Calculated properties

When MgZnO$_{2}$, Pmc2₁ phase, with 6.25% of Mg replaced by Sb (1.3 × 10^21 cm^-3) (ordered (non-random) alloy, ordered array of neutral dopants, undoped-host r2SCAN cell, site point group Cs, SOC off) is calculated with HSE06 on r²SCAN geometries (remark: not checked against measurements; another form is close in energy, and other methods may prefer it; the Fermi level is uncertain), the electron Fermi energy referenced to the conduction band edge is 0.731 eV.
We ran LAK on r²SCAN geometries on wurtzite-structure CdSe (P6₃mc) with an Al concentration of 1.1×10²¹ cm⁻³, i.e. 6.25% of the Cd replaced (ordered doping with neutral centers, lattice parameters constrained to undoped r2SCAN+rVV10 values, excluding spin-orbit coupling) (remark: not checked against measurements; the Fermi level is uncertain) and found that its electron Fermi energy referenced to the conduction band edge is 1.396 eV.
We ran TASK on r²SCAN geometries on P-4m2 GaAlAs$_{2}$ with 6.8×10²⁰ Si atoms/cm³ occupying 6.25% of the Ga positions (ordered alloy supercell, periodic charge-neutral doping, pristine r2SCAN lattice constants, SOC not included) (remark: not checked against measurements; the sampled k-points may miss some valleys) and found that its E$_{F}$ relative to the CB edge (undoped host, equal number of excess electrons, jellium countercharge) is 0.459 eV.
We ran LAK on r²SCAN geometries on Zn2SnO4 (P4122) with Ce on 12.5% of the Zn sites (3.1×10²¹ cm⁻³) (periodic array of neutral dopants, site beside 4 O, at the undoped r2SCAN lattice, no spin-orbit coupling) (remark: not checked against measurements) and found that its E$_{F}$ relative to the CB edge (undoped host, equal number of excess electrons, jellium countercharge) is 1.916 eV.
When heavily selenium-doped BP (F-43m, 2.7×10²¹ dopant atoms/cm³ on 6.25% of the phosphorus sites) (regularly spaced neutral dopants, constrained to the pristine r2SCAN cell, no SO coupling) is calculated with TASK on r²SCAN geometries (remark: not checked against measurements), the E$_{F}$ relative to the CB edge (undoped host, equal number of excess electrons, jellium countercharge) is 0.500 eV.
We ran TASK on r²SCAN geometries on MgZnO2 (Pmc21) with Al on 3.12% of the Mg sites (6.6×10²⁰ cm⁻³) (ordered alloy, periodic array of neutral dopants, at the undoped r2SCAN lattice, no spin-orbit coupling) (remark: not checked against measurements) and found that its E$_{F}$ − E$_{C}$ (rigid-band approximation, undoped host at the same electron concentration) is 0.687 eV and its Fermi-level density of states N(E$_{F}$) for the same number of electrons in rigid host bands is 1.6e+21 per eV per cm³.
We ran TASK on r²SCAN geometries on cubic BN (F-43m) with S on 1.56% of the N sites (1.3×10²¹ cm⁻³) (periodic array of neutral dopants, at the undoped r2SCAN lattice, no spin-orbit coupling) (remark: not checked against measurements) and found that its E$_{F}$ − E$_{C}$ (rigid-band approximation, undoped host at the same electron concentration) is 0.508 eV and its Fermi-level density of states N(E$_{F}$) for the same number of electrons in rigid host bands is 4.1e+21 per eV per cm³.
We ran TASK on r²SCAN geometries on Ta-doped ZnO (P63mc, 1.39% of Zn sites substituted, 5.9×10²⁰ cm⁻³) (periodic doping, neutral charge state, lattice vectors held at pristine r2SCAN values, 3m symmetry at the dopant, SOC off) (remark: not checked against measurements; another form is close in energy, and other methods may prefer it) and found that its E$_{F}$ − E$_{C}$ (rigid-band approximation, undoped host at the same electron concentration) is 0.789 eV and its Fermi-level density of states N(E$_{F}$) for the same number of electrons in rigid host bands is 1.4e+21 per eV per cm³.
When rutile GeO$_{2}$ (P42/mnm) doped with Cl on 3.12% of the O sites (2.2×10²¹ cm⁻³) (regularly spaced neutral dopants, constrained to the pristine r2SCAN cell, no SO coupling) is calculated with LAK on r²SCAN geometries (remark: not checked against measurements), the electron Fermi energy referenced to the conduction band edge is 1.454 eV.
When germanium-doped cubic BN (space group F-43m), 6.25% B-site substitution, 5.3×10²¹ cm⁻³ (regularly spaced neutral dopants, constrained to the pristine r2SCAN cell, no SO coupling) is calculated with LAK on r²SCAN geometries (remark: not checked against measurements; the Fermi level is uncertain), the electron Fermi energy referenced to the conduction band edge is 1.133 eV.
We ran TASK on r²SCAN geometries on diamond (Fd-3m) with As_C defects at a concentration of 2.8×10²¹ cm⁻³ (site fraction 1.56%) (regularly spaced neutral dopants, constrained to the pristine r2SCAN cell, no SO coupling) (remark: not checked against measurements; the Fermi level is uncertain) and found that its electron Fermi energy referenced to the conduction band edge is 0.423 eV.
When Zn2SnO4 (P4122) with Ce on 6.25% of the Zn sites (1.5×10²¹ cm⁻³) (periodic array of neutral dopants, site beside 4 O, at the undoped r2SCAN lattice, site symmetry 2, no spin-orbit coupling) is calculated with DFT-r2SCAN (remark: not checked against measurements), the E$_{F}$ relative to the CB edge (undoped host, equal number of excess electrons, jellium countercharge) is 1.388 eV.
When niobium-doped cubic SrTiO$_{3}$ (space group Pm-3m), 6.25% Ti-site substitution, 1.0×10²¹ cm⁻³ (regularly spaced neutral dopants, constrained to the pristine r2SCAN cell, no SO coupling) is calculated with TASK on r²SCAN geometries (remark: not checked against measurements; forms that distort the whole host were lower), the electron Fermi energy referenced to the conduction band edge is 0.146 eV.
We ran LAK on r²SCAN geometries on Mo-doped Zn$_{2}$SnO$_{4}$ (P$_{4122}$), 12.5% Mo_Zn, 3.1×10²¹ cm⁻³ (charge-neutral periodic doping, site bonded to 6 oxygen atoms, cell fixed to the undoped r2SCAN lattice, no spin-orbit interaction) (remark: not checked against measurements) and found that its E$_{F}$ − E$_{C}$ (rigid-band approximation, undoped host at the same electron concentration) is 1.902 eV and its Fermi-level density of states N(E$_{F}$) for the same number of electrons in rigid host bands is 3.5e+21 per eV per cm³.
When heavily tin-doped BP (F-43m, 2.7×10²¹ dopant atoms/cm³ on 6.25% of the boron sites) (regularly spaced neutral dopants, constrained to the pristine r2SCAN cell, no SO coupling) is calculated with LAK on r²SCAN geometries (remark: not checked against measurements), the E$_{F}$ − E$_{C}$ (rigid-band approximation, undoped host at the same electron concentration) is 0.460 eV and the Fermi-level density of states N(E$_{F}$) for the same number of electrons in rigid host bands is 9.4e+21 per eV per cm³.
We ran DFT-r2SCAN on Zn$_{2}$SnO$_{4}$ (P$_{4122}$) doped with Hf on 3.12% of the Zn sites (7.7×10²⁰ cm⁻³) (charge-neutral periodic doping, site bonded to 6 oxygen atoms, cell fixed to the undoped r2SCAN lattice, no spin-orbit interaction) (remark: not checked against measurements) and found that its electron Fermi energy referenced to the conduction band edge is 1.368 eV.